Calculated properties

Calculations on CsKPbF$_{6}$ in No. 149 with r²SCAN shifted to the HSE06 gap yield a long-wavelength index of refraction of 1.42, an ion-clamped dielectric constant of 2.01, a refractive index n (λ = 589 nm) of 1.43, a birefringence in the long-wavelength limit of 0.011, a 589 nm birefringence of 0.012 and an Abbe number of 51.
Calculations on In2AlF9 in P321 with r²SCAN shifted to the HSE06 gap yield a long-wavelength index of refraction of 1.38, an ion-clamped dielectric constant of 1.91, a refractive index n (λ = 589 nm) of 1.39, a birefringence in the long-wavelength limit of 0.004, a 589 nm birefringence of 0.004 and an Abbe number of 90.